DFT results

NaLi2BP2O8 (P-1)
functional: HSE06
calculated lowest direct bandgap: 8.02 eV

W₂TeS₃ (P3m1)
functional: HSE06
calculated lowest direct bandgap: 1.33 eV
calculated Eg (with SOC): 0.75 eV